Computed values

Compound	Symmetry	System	Functional	Remark	Result
NbO2 (niobium dioxide)	-	2D form, +1.6% uniaxial strain along a shortest lattice vector	PBEsol	doubtful: the cells may differ in a second way, such as a distortion that only some of them made, so their differences needn't come from the stated change	average nearest-neighbour interatomic distance 2.059 Å; shortest center-to-vertex distance in the O coordination polyhedron 2.059 Å; d_max from O to its first coordination shell 2.087 Å; in-plane transverse strain -0.903 %
ordered PtGe0.375Si0.625	Cm, #8	on the lattice of Ni8Ge3Si5	PBEsol	-	average nearest-neighbour interatomic distance 2.331 Å; average Pt-site bond length (10 nearest neighbors) 2.501 Å
AsSbSe2Te	-	2D form	PBEsol	-	average nearest-neighbour interatomic distance 2.760 Å; separation of the outermost nuclei along the surface normal 6.914 Å; lattice parameter a 3.950 Å; average As-site bond length (6 nearest neighbors) 2.796 Å
Fe-Co compound Fe4Co	Fmmm, #69	+2.25% shear strain between [100] and [010]	PBEsol	-	average nearest-neighbour interatomic distance 2.395 Å; shortest center-to-vertex distance in the Fe coordination polyhedron 2.395 Å; d_max from Fe to its first coordination shell 2.446 Å
ScGa2BN4	Pm	on the lattice of ScAl2BN4	PBE	-	average nearest-neighbour interatomic distance 1.769 Å; average Ga-site bond length (4 nearest neighbors) 1.923 Å
bismuth aluminum oxide BiAlO3	P6_3/mmc, #194	on the lattice of LuAlO3	r2SCAN	-	average nearest-neighbour interatomic distance 1.880 Å; average Bi-site bond length (6 nearest neighbors) 2.253 Å
In3P2As	Imm2, #44	+4.5% uniaxial strain along [100], other dimensions held	PBE	-	average nearest-neighbour interatomic distance 2.619 Å; shortest center-to-vertex distance in the P coordination polyhedron 2.604 Å; d_max from P to its first coordination shell 2.653 Å
Ga3AsSb2	P3m1, #156	on the lattice of Al3AsSb2	PBE	-	average nearest-neighbour interatomic distance 2.591 Å; average Ga-site bond length (4 nearest neighbors) 2.630 Å
Ca2Cr2O5	Pbam	+2% biaxial strain in the (001) plane, other dimensions held	r2SCAN	not the ground state	average nearest-neighbour interatomic distance 2.024 Å; shortest center-to-vertex distance in the O coordination polyhedron 1.881 Å; d_max from O to its first coordination shell 1.971 Å
NiOCl	-	2D form, on the lattice of CrOCl	PBEsol	-	average nearest-neighbour interatomic distance 2.047 Å; separation of the outermost nuclei along the surface normal 4.733 Å; average Ni-site bond length (4 nearest neighbors) 1.977 Å
ordered In0.5Ga0.5S0.375Se0.625	P3m1, #156	+6.75% shear strain between [1-100] and [0001]	PBE+D3(BJ)	doubtful: the cell's symmetry or starting geometry may have kept it from a lower structure	average nearest-neighbour interatomic distance 2.521 Å; shortest center-to-vertex distance in the Se coordination polyhedron 2.490 Å; d_max from Se to its first coordination shell 2.618 Å
4H-zinc sulfide	-	-2.25% biaxial strain in the (0001) plane, other dimensions held	PBEsol	-	average nearest-neighbour interatomic distance 2.284 Å; shortest center-to-vertex distance in the Zn coordination polyhedron 2.284 Å; d_max from Zn to its first coordination shell 2.295 Å
Sn6PAs3	R-3m	on the lattice of Cd6PAs3	PBEsol	-	average nearest-neighbour interatomic distance 2.668 Å; average Sn-site bond length (4 nearest neighbors) 2.726 Å
In2Ga2P3Sb	Amm2	+4.5% shear strain between [001] and [010]	PBEsol	-	average nearest-neighbour interatomic distance 2.456 Å; shortest center-to-vertex distance in the P coordination polyhedron 2.372 Å; d_max from P to its first coordination shell 2.624 Å
Co-Cu compound Co7Cu3	Amm2, #38	+2% uniaxial strain along [010], other dimensions held	PBEsol	-	average nearest-neighbour interatomic distance 2.453 Å; shortest center-to-vertex distance in the Co coordination polyhedron 2.427 Å; d_max from Co to its first coordination shell 2.576 Å
ordered Mg0.5Zn0.5Te	P-4m2, #115	on the lattice of CdZnTe2	PBEsol	-	average nearest-neighbour interatomic distance 2.682 Å; average Mg-site bond length (4 nearest neighbors) 2.776 Å